crystal, space group, functional, result, expt.
NaRu3P3, I4/mmm, r2SCAN+rVV10, formation energy -0.63 eV/atom, -
LiFeP, P4/nmm, isotropic Eliashberg theory in PBEsol, superconducting temperature by isotropic Eliashberg theory 0.0 K, "superconducting temperature 6 K (approximate, ambient pressure)"